Calculated properties

## orthorhombic Zn4MgS5(100) surface in Imm2, 5.7 Å slab
HSE06@PBE results
calculated minimum direct band gap: 3.735 eV